When an N vacancy near the interface of Si3N4 on the polar faces of GaN (1.4 Å into the GaN from interface 1, the Ga face, (0001), of GaN against Si3N4) is calculated with TASK (remark: one site in one model; shallow levels aren't counted; a lower state of another sort isn't counted), the thermodynamically stable charge state for EF at the GaN valence band maximum is 1 e and the thermodynamically stable charge state at EF = E_CBM in GaN is -1 e.